reaction Ru(EtCp)2* → Ru(EtCp)* + (EtCp)* on Ru(10-11)
functional: optB88-vdW//rev-vdW-DF2
remark: this method puts whole depositions too far uphill
reaction energy (each species adsorbed separately): -2.94 eV

reaction Si(CH3)2(N(CH3)2)* → N(CH3)2* + Si(CH3)2* on W(110)
functional: optB88-vdW//rev-vdW-DF2
remark: not checked against measurements
reaction energy (each species adsorbed separately): -0.02 eV